amorphous-phase In2O3, In atom (bonded to 6 O at 2.10 to 2.37 Å), pristine structure from quench run 5
functional: r2SCAN meta-GGA
remark: such values missed their lab check, which had only other elements; a learned potential made the glass; the sign means little, as η is near 1
¹¹⁵In NMR quadrupolar coupling parameter C_Q: 190 MHz
quadrupole asymmetry parameter η: 0.97

monoclinic HfO2 (P21/c, No. 14), Te_O center, charge -1, spin 1/2, on the O site with 3 Hf at a mean 2.08 Å, about C1 symmetry, nucleus: Hf with 7 O at 2.05 to 2.24 Å, 3.45 Å from the atom with the most spin
functional: r²SCAN on HSE06 geometries
remark: hardly checked against measurements for such a metal; the orbital term is left out, and may be large; the isotropic part lacks core polarization
isotropic component of the ¹⁷⁷Hf hyperfine tensor: 6.24 MHz
dipolar ¹⁷⁷Hf hyperfine coupling constant T (A∥ = a_iso + 2T): -0.29 MHz

orthorhombic Hf0.5Zr0.5O2 between W(001) electrodes, O atom (bonded to 1 Hf at 1.98 Å and 1 Zr at 1.99 Å with an angle of 153°; 2.8 Å from the defect's centre; 4.2 Å into the orthorhombic Hf0.5Zr0.5O2 from the electrode's outer plane that the polarization points away from) at N on O's site (1.8 Å into the orthorhombic Hf0.5Zr0.5O2 from the electrode's outer plane that the polarization points away from) in a stack
functional: LAK ΔSCF on r²SCAN geometries
remark: atoms' shifts narrowly missed their lab check; one small model of the interface; the shift's zero is unsure by a few tenths of an eV
O 1s BE shift with respect to the mean pristine orthorhombic Hf0.5Zr0.5O2 line between 3 and 5.5 Å from the metal: -0.91 eV

zincite (ZnO), (Cu_Zn + S_O) complex, charge +1, spin 1, about Cs symmetry, nucleus: O with 4 Zn at 1.95 to 1.98 Å, 5.39 Å from the atom with the most spin
functional: PBEsol on HSE06 geometries
remark: another electronic state than HSE06's
¹⁷O Fermi contact term: -2.54 MHz
anisotropic ¹⁷O hyperfine coupling constant b (A∥ = a + 2b): -1.86 MHz
C_Q(¹⁷O): -0.55 MHz
Voronoi spin population of the atom: 0.024 electrons

reaction Rh(Me-amd)(CO)2* → Rh(Me-amd)(CO)* + CO* on Rh(111) precovered with 6.4 CH3 per nm², 1.57 nm² cell, Me-amd: N,N'-dimethylacetamidinate
functional: harmonic transition-state theory on r²SCAN+rVV10//rev-vdW-DF2
remark: the same calculation in rev-vdW-DF2 missed its lab check on clean surfaces' barriers; the saddle has no imaginary mode on a rigid slab; any barrier to entering the layer is left out; the slab's lower magnetic state isn't used; may be too fast, as any rise to the separated fragments isn't counted
log10(reaction probability per collision from the gas) at 300 °C, site blocking by the layer ignored: 0.0

MoSi2 (I4/mmm), free-standing 1.19 nm thick (101) film, 12 atomic layers, both faces Si-terminated and cut 0.99 Å above the next Mo layer, with 7.4 F atoms/nm² adsorbed in an ordered layer on the top face
functional: PBEsol on rescaled r²SCAN geometries
DOS(E_F) normalised by the number of atoms in the conductor: 0.304 states/(eV atom)

OH adsorbed on Mo(110) precovered with 2.7 N(CH3)2 per nm², 1.12 nm² cell
functional: optB88-vdW//rev-vdW-DF2
remark: the same calculation in rev-vdW-DF2 missed its lab check on clean surfaces
E_f (vs. H2O(g), H2(g)): -1.41 eV
adsorption energy relative to that on the clean surface (positive = destabilized): 0.06 eV

ordered In0.75Al0.25As (P-43m, No. 215), Er_Al center, alloy with ordered site occupancies
functional: r²SCAN+rVV10 with HSE06 band edges
only stable charge state: 0.00 e

wurtzite GaN (P63mc), Hg on Ga's site, charge +1, spin 1, about Cs symmetry, nucleus: Ga with 4 N at 1.93 to 1.96 Å, 3.92 Å from the atom with the most spin, mean of 2 alike
functional: r²SCAN on HSE06 geometries
C_Q(⁶⁹Ga): -8.39 MHz
Voronoi spin population of the atom: 0.001 electrons

a-InGaZnO (In:Ga:Zn = 1:3:2), O atom (bonded to 1 In, 1 Ga and 1 Zn; 2.74 Å from the defect) (the lower in coupling of 2 such) at an O vacancy (charge +2; the missing O was bonded to 2 Ga and 1 Zn; nearest metals Ga at 2.0 Å, Zn at 2.2 Å, Ga at 2.2 Å, Ga at 2.9 Å and Ga at 2.9 Å)
functional: HSE06 on r²SCAN geometries
remark: such values missed their lab check; a learned potential made the glass
¹⁷O quadrupole coupling constant (C_Q): 5.67 MHz

Hf(CH3O)4 + SiH2Cl2 → Hf(CH3O)3Cl + SiH2ClOCH3 (gas-phase ligand exchange)
functional: ωB97X-D3(BJ)
length of the reacting Hf–O bond in the first reactant: 1.93 Å
Hf-O Mayer BO (reacting bond, reactant 1): 0.98
Hf partial charge in the first reactant (Hirshfeld scheme): 0.88 e
Si–Cl interatomic distance for the bond undergoing reaction in the second reactant: 2.04 Å
Si–Cl Mayer bond order in the second reactant (reacting bond): 1.18
Hirshfeld atomic charge q(Si) in the second reactant: 0.35 e

ordered In0.25Al0.75P (P-43m, No. 215), H_P center, alloy with ordered site occupancies
functional: HSE06 hybrid DFT
remark: the host's gap may be too narrow
(+2/0) CTL above the VBM: 0.98 eV
(+2/0) CTL below the CBM: 1.42 eV

the gas-phase ligand exchange RuHF4 + AlH3 → RuH2F3 + AlH2F
functional: ωB97X-D3(BJ)
length of the reacting Ru–F bond in the first reactant: 1.83 Å
Ru-F Mayer BO (reacting bond, reactant 1): 0.88
Ru partial charge in the first reactant (Hirshfeld scheme): 0.88 e
Al–H interatomic distance for the bond undergoing reaction in the second reactant: 1.59 Å
Al–H Mayer bond order in the second reactant (reacting bond): 0.95
Hirshfeld atomic charge q(Al) in the second reactant: 0.49 e

interstitial Rh in amorphous TiSi2O6, q = +2, E_F = E_g/2 above the VBM, average of the lowest-energy sites of all cells
functional: HSE06 on r²SCAN geometries
remark: not checked against measurements; a learned potential made the glass
solution energy referenced to the isolated Rh atom: -2.64 eV

C (Fd-3m), Al on C's site next to interstitial C, in its lowest form at each charge
functional: HSE06 hybrid DFT
algebraically smallest eigenvalue of P_ij, the elastic dipole tensor, in the 0 charge state (positive if the crystal expands): 25.8 eV
median of the three elastic dipole tensor eigenvalues for the defect with charge 0 (positive when the crystal tends to expand): 55.7 eV
P_1 in the 0 charge state (elastic dipole principal values ordered P_1 ≥ P_2 ≥ P_3, positive for dilatation of the crystal): 84.5 eV

amorphous oxide of In and Zn in the atomic ratio 1:5, Zn atom (neighbours O at 1.94, 2.00 and 2.01 Å; H at 1.74 Å; nearest metal Zn at 2.74 Å; 1.74 Å from the defect) at an O vacancy holding one H (charge +1; as H on metal; the missing O was bonded to 2 In and 1 Zn; nearest metals Zn at 2.0 Å, In at 2.1 Å, In at 2.5 Å, Zn at 2.8 Å and Zn at 3.2 Å)
functional: r2SCAN meta-GGA
remark: not checked against measurements; a learned potential made the glass; without the cell's charged background, about 0.2 eV higher per unit of positive charge; with the core hole its sign may differ
Zn 1s XPS binding energy shift (initial-state approximation) referenced to the mean of all Zn sites in the defect-free film: 0.58 eV
defect-induced initial-state shift in the Zn 1s binding energy of the same atom: 0.74 eV

amorphous InGaZnO4 surface with 6.9 OH groups per nm², band of the Ga-O stretch of OH bonded to Ga (mixed with the Sn-O stretch of O bonded to Ga, In and Sn; Ga-O stretch of O bonded to Ga, In and Sn; 2 modes per cell) at the reacting site after the step O-SnMe3* + H2O → O-SnMe2(OH)* + CH4 (earlier: SnMe4 binds at O-H and loses Me as CH4), A_cell = 1.2 nm²
functional: rev-vdW-DF2
remark: not checked against measurements; one small patch, and a learned potential made the glass; the product may have lower forms
absolute IR intensity A per cell (E-field perpendicular to the surface): 84 km/mol

monoclinic Ga2O3, (N_O + V_O) complex, 4-fold Ga-coordinated O site (mean distance 2.01 Å) and 3-fold Ga-coordinated O site (mean distance 1.87 Å), total magnetic moment 1 μB for q = +2 and 0 μB for q = +1, metastable configuration for q = +1
functional: HSE06 hybrid DFT
(+2/+1) CTL above the VBM: 2.27 eV
(+2/+1) CTL below the CBM: 1.93 eV

single Ru adatom on Co(0001) with Ni in a quarter of its top layer
functional: transition-state theory on r²SCAN+rVV10 with RPBE's prefactor
remark: not checked against measurements; the added element's arrangement is assumed; only a scale, as the barrier is under 3 kT
per-path rate constant for hopping in the lowest-barrier direction at 400 °C: 1.4e+11 s⁻¹

amorphous In-Ga-Zn oxide (In:Ga:Zn = 2:1:3), In atom (bonded to 6 O; 3.81 Å from the defect) at an O vacancy (charge +2; the missing O was bonded to 3 In and 1 Zn; nearest metals In at 2.2 Å, Zn at 2.4 Å, In at 2.4 Å, In at 2.5 Å and Zn at 2.8 Å)
functional: r2SCAN meta-GGA
remark: not checked against measurements; a learned potential made the glass; without the cell's charged background, about 0.2 eV higher per unit of positive charge; with the core hole its sign may differ
In 1s XPS binding energy shift (initial-state approximation) referenced to the mean of all In sites in the defect-free film: 0.08 eV
defect-induced initial-state shift in the In 1s binding energy of the same atom: -0.04 eV

[WO3Cl2]3− in water, TBP, 2S+1 = 2
functional: B3LYP-D4/C-PCM with no outer waters
maximum harmonic vibrational wavenumber: 829 cm^-1

amorphous In-Ga-Zn oxide (In:Ga:Zn = 4:1:1), O atom (neighbours Ga at 1.85 Å (which has 4 O), In at 2.10 Å (4 O), In at 2.49 Å (6 O)), defect-free, quenched sample 7, 1 eV broadening, energy scale calibrated to ZnO's measured peak
functional: r²SCAN with half a core hole
remark: such values missed their lab check; a learned potential made the glass
rising-edge energy at 0.25 Mb in the O K-edge absorption spectrum: 531.46 eV
spectral centroid E_c of the oxygen K-edge absorption in the range 528 to 548 eV: 538.26 eV
1st peak energy in O K-XANES (of 2 peaks): 534.1 eV
hν at the 2nd of 2 O K-edge absorption maxima: 540.3 eV

insertion reaction ZrF4 + SiF2 → Zr(SiF3)F3 in the gas phase
functional: PBE0-D3(BJ)//ωB97X-D3(BJ)
remark: the same calculation in ωB97M-V missed its lab check on transition metals' reaction enthalpies; a species has a lower isomer
enthalpy of reaction at 298 K: -63.8 kJ mol⁻¹

CHCNH2/CoSi2(110) with mixed Co/Si termination
functional: r²SCAN+rVV10//rev-vdW-DF2
remark: the same calculation in rev-vdW-DF2 missed its lab check on binding energies
harmonic ΔG_ads at 200 °C, 10 Pa: -1.85 eV
harmonic ΔG_ads at 300 °C, 10 Pa: -1.56 eV
harmonic ΔG_ads at 400 °C, 10 Pa: -1.28 eV